{"formula": "InGaAl2P4", "sg": "#115", "xc": "DFT-PBEsol", "lowest optical phonon at the zone centre (negative if imaginary) [cm⁻¹]": 68.92, "mean lattice thermal conductivity at 300 K [W/(m K)]": 29.38, "lattice thermal conductivity across the c axis at 300 K [W/(m K)]": 33.61, "lattice thermal conductivity along the c axis at 300 K [W/(m K)]": 20.94, "mean lattice thermal conductivity at 300 K with a single isotope of each element [W/(m K)]": 29.68}
{"formula": "Al3W2V", "sg": "P4/mmm", "xc": "DFT-PBEsol", "remark": "doubtful", "density of states within about 0.2 eV of the Fermi level [states/eV per atom]": 0.935}
{"formula": "γ-Si3N4", "sg": "Fd-3m", "case": "+5.4% shear strain between [001] and [110]", "xc": "HSE06+BSE", "refractive index at 589 nm with excitons": 2.338, "observed": "unstrained Si3N4 (amorphous): refractive index 2.05"}
{"formula": "InAu2Bi", "sg": "#6", "case": "at 4 GPa", "xc": "DFT-PBEsol", "volume [Å³/atom]": 21.4}